DFT results

indium aluminum phosphide InAl<sub>3</sub>P<sub>4</sub> (P-43m, No. 215), substitutional lanthanum on the aluminum site, alloy with ordered site occupancies
functional: DFT-r2SCAN
unpaired electrons (charge +1): 1
unpaired electrons (charge 0): 0.0
local moment on the La atom (charge +1, in its PAW sphere): 0.07 μB

isolated In adatom on Pd(100)
functional: transition-state theory on PBEsol
remark: the same calculation in r2SCAN+rVV10 missed its lab check on barriers; the prefactor is assumed, and may be tenfold off
rate per path of exchange with a surface atom (25 °C): 0.00025 s⁻¹
rate per path of exchange with a surface atom (100 °C): 0.44 s⁻¹
rate per path of exchange with a surface atom (250 °C): 2200 s⁻¹
rate per path of exchange with a surface atom (400 °C): 250000 s⁻¹

a layer of atomic F on the Si/Ti-terminated TiSi(210) surface, axes b < c < a, 5.1 F atoms/nm²
functional: rev-vdW-DF2
remark: this method missed its lab check on pure metals
mean adsorption energy per F atom (F taken from gaseous HF minus ½ H2, negative if exothermic): -1.28 eV

reaction Ge(GeH<sub>3</sub>)<sub>2</sub>(OH)-GeH<sub>3</sub> + NH<sub>2</sub>O⁻ (Ge-Ge cleavage, aqueous, Ge cluster model), 3 additional explicit water molecules, 1 M etchant, associative pathway, not the lowest path found
functional: PBE0-D3(BJ)/SMD//B3LYP-D4
remark: this method missed its lab check; ωB97M-V's barriers for Ge and SiGe are far above those from measured etch rates
Gibbs energy barrier at 25 °C (largest rise from the reactants or any minimum reached first): 86.8 kJ/mol

RuTi (Pm-3m), Ag migration by the vacancy mechanism, on Ti's site, paired with a vacancy of Ti, rich limits set by the pure elements or spontaneous vacancies, ignoring other compounds
functional: PBEsol on r²SCAN geometries
remark: the same calculation in r2SCAN missed its lab check; may not be converged with the cell's size; an upper bound; diffusion in real samples may be far faster
activation energy of diffusion with equilibrium vacancies (Ru-rich): 5.20 eV
activation energy of diffusion with equilibrium vacancies (Ti-rich): 6.71 eV

amorphous SiO<sub>2</sub> surface with 4.1 OH groups per square nanometer, reaction O-H* + O-BF2* → (O)2BF* + HF (later ligand exchange; following O-H* + BF3 → O-BF2* + HF; the grafted B is bonded to one O and one OH of the surface), slab area 1.45 nm² per cell
functional: r²SCAN+rVV10
remark: one patch of a glass that a learned potential made
highest occupied level of the slab (before the step, relative to vacuum): -8.88 eV
lowest unoccupied level of the slab (before the step, relative to vacuum): -2.56 eV
change in the cell's outward dipole (at the transition state, from the surface before the step): 0.28 e Å

gas-phase dissociative ionization e⁻ + TeCl(OSiMe3) → TeCl + OSiMe3⁺ (rearranged) + 2 e⁻
functional: PBE0-D3(BJ)//ωB97X-D3(BJ)
remark: not checked against measurements
thermochemical threshold energy at 0 K: 8.77 eV

interstitial H in non-crystalline Ga-Zn oxide of metal ratio Ga:Zn = 5:1, number of atoms: 174, sample index: 2, Fermi level: CBM, reference: ½H<sub>2</sub>
functional: HSE06 (relaxed in HSE06)
remark: a learned potential made the glass; not checked against measurements
formation energy at the most stable site (charge +1): -0.01 eV